formula  space group  functional  result
TiVSe4  P2/m  r2SCAN+rVV10  fractional change in magnetic moment per fractional change in volume 0.12; bulk modulus 30.8 GPa
CoRuSi  Pnma  r2SCAN  net magnetic moment μ 0.00 μB/atom